## ordered Hf0.5Zr0.5O2 (P2_1, No. 4), sodium replacing zirconium (NaZr), chemically ordered alloy
DFT-r2SCAN results
Bader charge of the Na atom (defect charge 0): 0.87 e
Bader charge of the Na atom (defect charge -1): 0.87 e
Bader charge of the Na atom (defect charge -3): 0.87 e

## Cu2O (red copper oxide) (Pn-3m, No. 224), sodium interstitial defect (Na_i)
DFT-r2SCAN results
Bader charge of the Na atom (defect charge +1): 0.84 e
Bader charge of the Na atom (defect charge 0): 0.85 e

## monoclinic diarsenic triselenide (P2_1/c, No. 14), sodium interstitial defect (Na_i)
r²SCAN+rVV10 results
remark: this charge state isn't settled
Bader charge of the Na atom (defect charge -1): 0.83 e

## bixbyite diindium trioxide, sodium interstitial defect (Na_i)
DFT-r2SCAN results
Bader charge of the Na atom (defect charge +1): 0.83 e

## sinoite (disilicon dinitride oxide), sodium interstitial defect (Na_i)
DFT-r2SCAN results
Bader charge of the Na atom (defect charge +1): 0.87 e

## cubic boron monoarsenide, sodium replacing boron (NaB)
DFT-r2SCAN results
Bader charge of the Na atom (defect charge +1): 0.78 e
Bader charge of the Na atom (defect charge -2): 0.76 e

## beta-carborundum, sodium replacing silicon (NaSi)
DFT-r2SCAN results
Bader charge of the Na atom (defect charge 0): 0.77 e
Bader charge of the Na atom (defect charge -1): 0.78 e
Bader charge of the Na atom (defect charge -2): 0.77 e

## α-quartz silicon(IV) oxide, sodium interstitial defect (Na_i)
DFT-r2SCAN results
Bader charge of the Na atom (defect charge +1): 0.88 e

## an adatom of Na on free-standing monolayer 2H-MoTe2
DFT-HSE06 results
remark: such sites, shapes and spins missed their lab check
Bader charge of the Na atom (charge 0): 0.87 e
distance from the Na atom to its nearest neighbour, Te (charge -1): 3.00 Å
height of the Na atom above the sheet's outer atomic plane (charge -1): 2.14 Å
Bader charge of the Na atom (charge -1): 0.86 e

## BN (boron nitride) (F-43m, No. 216), sodium replacing boron (NaB)
DFT-r2SCAN results
Bader charge of the Na atom (defect charge -2): 0.79 e

## wurtzite BeO (P63mc), interstitial Na
DFT-r2SCAN results
Bader charge of the Na atom (defect charge +1): 0.80 e